Crystal	Space group	System	Theory	Result
orthorhombic Nb5Sb (niobium antimonide)	Cmmm, #65	lattice fixed to that of Nb5Bi	PBEsol	electronic density of states near the Fermi level (within about 0.2 eV) 0.869 states/eV per atom
tetragonal YScSe (yttrium scandium selenide)	P4/nmm, #129	(001)-plane biaxial strain: +0.8%	LAK	electronic density of states near the Fermi level (within about 0.2 eV) 0.735 states/eV per atom
In5Ga3Se7S	P3m1	+2.4% biaxial strain in the (0001) plane, other dimensions held	HSE06+D3	theoretical bandgap 0.95 eV
Cd7BeS6Se2	P3m1	+2% biaxial strain in the (11-20) plane	r²SCAN	conduction-band effective mass 0.16 m₀
tetragonal RbAgHgTe2 (rubidium silver mercury telluride)	I-4m2, #119	-	r²SCAN	directional harmonic mean hole mass ⟨1/mh*⟩⁻¹ 0.971 m₀
orthorhombic Cd3Be2Se4Te	Imm2, #44	-	r²SCAN	bulk modulus B 52 GPa
Fe5Ru4Si3	Imm2	-	LDA	net magnetization 0.96 μ_B/atom
cubic CeIr3B (cerium iridium boride)	Pm-3m, #221	(001)-plane biaxial strain: -1.6%	r²SCAN	net magnetization 0.04 μ_B/atom